SiO2 (amorphous, surface OSiMe3: 2.1 nm⁻², surface OH: 2.1 nm⁻²), band of the symmetric Si-O stretch of OH bonded to Si (mixed with the bend of OH bonded to Si; one mode per cell), supercell cross-section 1.5 nm²; DFT-PBEsol (remark: one small patch, and a learned potential made the glass); average length of the bonds undergoing the stretching vibration: 1.622 Å